| compound | system | theory | remark | ∫(ρ↑ − ρ↓) dV over the atom's Voronoi cell [electrons] |
|---|---|---|---|---|
| m-HfO$_{2}$ | rhodium in an interstitial position, charge 0, spin 1/2, about C1 symmetry, nucleus: Hf with 7 O at 2.04 to 2.24 Å, 4.05 Å from the atom with the most spin | r²SCAN on HSE06 geometries | this charge is never the stable one | 0.007 |
| cubic O$_{3}$Y$_{2}$ | calcium dopant on an yttrium site neighboring a silicon dopant on an yttrium site, charge -1, spin 1/2, on the Y site with 6 O at a mean 2.28 Å and the Y site with 6 O at a mean 2.28 Å, about C1 symmetry, nucleus: Si with 4 O at 1.66 to 1.70 Å, part of the defect, 3.75 Å from the atom with the most spin | PBEsol on HSE06 geometries | this charge is never the stable one | 0.005 |